| Crystal | Case | Method | Remark | Result |
|---|---|---|---|---|
| interstitial H in the Ru(10-10) subsurface | 1.4 H atoms/nm², most stable site 2.15 to 4.3 Å deep | BEEF-vdW on rescaled rev-vdW-DF2 geometries | the same calculation in rev-vdW-DF2 missed its lab check on pure metals | absorption energy (H taken from gaseous ½ H2, negative if exothermic) 0.52 eV; energy relative to H on the surface 0.90 eV |
| atomic carbon occupying a subsurface interstice of nickel/silicon-terminated NiSi(111) | axes b < a < c, 1.3 C atoms/nm², most stable site up to 2.15 Å deep | r²SCAN+rVV10 on rescaled rev-vdW-DF2 geometries | the same calculation in rev-vdW-DF2 missed its lab check on pure metals; a host atom moved far off its site | absorption energy (C taken from gaseous CH4 minus 2 H2, negative if exothermic) 3.02 eV; energy relative to C on the surface 0.99 eV |
| interstitial S in the subsurface of Si-terminated CoSi2(111) | 2.0 S atoms/nm², most stable site 2.58 to 5.16 Å deep | BEEF-vdW on rescaled rev-vdW-DF2 geometries | the same calculation in rev-vdW-DF2 missed its lab check on pure metals; the thin clean slab is slightly more stable with its upper planes slid; metastable, as a structure with a displaced host atom lies over 1 eV lower | absorption energy (S taken from gaseous H2S minus H2, negative if exothermic) 3.26 eV; energy relative to S on the surface 4.25 eV |
| interstitial F in the Mo(110) subsurface | 1.8 F atoms/nm², most stable site 2.15 to 4.3 Å deep | rev-vdW-DF2 | this method missed its lab check on pure metals | absorption energy (F taken from gaseous HF minus ½ H2, negative if exothermic) 3.92 eV; energy relative to F on the surface 5.27 eV |
| interstitial B in the Ta(110) subsurface | 1.6 B atoms/nm², most stable site up to 2.15 Å deep | BEEF-vdW on rescaled rev-vdW-DF2 geometries | the same calculation in rev-vdW-DF2 missed its lab check on pure metals | absorption energy (B taken from gaseous BH3 minus 3/2 H2, negative if exothermic) -1.03 eV; energy relative to B on the surface -0.06 eV |
| interstitial B in the subsurface of Si-terminated tetragonal MoSi2(112) | 1.2 B atoms/nm², most stable site 2.15 to 4.3 Å deep | r²SCAN+rVV10 on rescaled rev-vdW-DF2 geometries | the same calculation in rev-vdW-DF2 missed its lab check on pure metals | absorption energy (B taken from gaseous BH3 minus 3/2 H2, negative if exothermic) -0.23 eV; energy relative to B on the surface -0.41 eV |
| atomic nitrogen occupying a subsurface interstice of aluminum/scandium-terminated Al3Sc(111) | 1.1 N atoms/nm², most stable site up to 2.15 Å deep | RPBE on rescaled rev-vdW-DF2 geometries | the same calculation in rev-vdW-DF2 missed its lab check on pure metals | absorption energy (N taken from gaseous NH3 minus 3/2 H2, negative if exothermic) 0.11 eV; energy relative to N on the surface 0.14 eV |
| subsurface interstitial Si under the Ir(111) surface | 1.7 Si atoms/nm², most stable site 2.15 to 4.3 Å deep | BEEF-vdW on rescaled rev-vdW-DF2 geometries | the same calculation in rev-vdW-DF2 missed its lab check on pure metals; metastable, as a structure with a displaced host atom lies over 1 eV lower | absorption energy (Si taken from solid Si, negative if exothermic) 3.00 eV; energy relative to Si on the surface 4.22 eV |